compound & symmetry & system & functional & remark & result \\
\hline
reaction H2* → 2 H* on Si-terminated tetragonal WSi2(112) precovered with 12.1 Si per nm² & - & A = 1.24 nm² & r2SCAN+rVV10//rev-vdW-DF2 & the same calculation in rev-vdW-DF2 missed its lab check on clean surfaces' barriers; the surface itself rearranges & activation barrier from the adsorbed reactant 1.00 eV; reverse activation barrier from the separately adsorbed products 1.77 eV; energy of the transition state relative to the gas-phase reactant 0.93 eV; energy of the transition state less that on the clean surface, both relative to the gas 0.38 eV \\
hexagonal Al1 C1 V2 & P6$_{3}$/mmc, No. 194 & N bound to the V vacancy, N adjacent to 3 Al and 2 V & PBEsol on rescaled r2SCAN geometries & not checked against measurements & binding energy of interstitial N to the vacancy (positive if they attract, without zero-point energy) 0.14 eV; binding energy of interstitial N to the vacancy (positive if they attract, with zero-point energy from r2SCAN) 0.14 eV \\
OH-terminated amorphous Al$_{2}$O$_{3}$ (7.2 OH nm⁻²) & - & surface Al atom (bonded to 4 O, and to O of the adsorbate; 1.8 Å below the adsorbate-free surface's top heavy atom) beside intact adsorbed Hf(OiPr)4, surface coverage 0.45 nm⁻² & r2SCAN ΔSCF on r2SCAN+rVV10 geometries & its lab check passed, but had no case like this; one small patch, and a learned potential made the glass; the surface is metastable, as it has a lower form; its calibration, in a metal, may not carry over & core-level Al 2p3/2 binding energy (from the vacuum level of the adsorbate-free surface, calibrated to one measured line) 79.50 eV \\
4H-SiC & P63mc & Sc on Si's site next to interstitial O, 4H polytype, charge -3, on the Si site with 4 C at 1.88 to 1.89 Å, atom: C with 3 Si at 1.79 to 1.86 Å and 1 Sc at 2.17 Å, 2.2 Å from the defect & r2SCAN ΔSCF & such values missed their lab check & core-level C 1s binding-energy shift (relative to the same site in the perfect crystal) -2.58 eV; core-level C 1s binding-energy shift (relative to the mean over C's sites in the perfect crystal) -2.60 eV; initial-state part of the C 1s shift (relative to the same site in the perfect crystal) -2.50 eV; final-state (screening) part of the C 1s shift (relative to the same site in the perfect crystal) -0.08 eV \\